Computed values

- single Os_ad on TiN(111) + 1 ML O (adlayer at the next N lattice positions): r2SCAN+rVV10 (remark: an idealized termination) adatom–O bond length (shortest) at the lowest-barrier diffusion transition state 1.87 Å, height h at the TS of the most favorable hop, above the top atom of the clean surface 0.93 Å, Bader charge at the transition state of the lowest-barrier hop 0.48 e, abs(μ_spin) on the adatom (Hirshfeld, easiest-hop saddle) 1.68 μB
- single Zr adatom on clean MgO(100): r2SCAN+rVV10 (remark: functionals disagree on its spin) adatom–O bond length (shortest) at the lowest-barrier diffusion transition state 2.42 Å, height h at the TS of the most favorable hop, above the top atom of the clean surface 2.14 Å, Bader charge at the transition state of the lowest-barrier hop 0.08 e, abs(μ_spin) on the adatom (Hirshfeld, easiest-hop saddle) 1.72 μB